formula & symmetry & case & theory & density of states within about 0.2 eV of the Fermi level [states/eV per atom] & mean Fermi velocity [10⁵ m/s] \\
\hline
MoRu & P-6m2 & at 5 GPa & LDA & 0.889 & 5.147 \\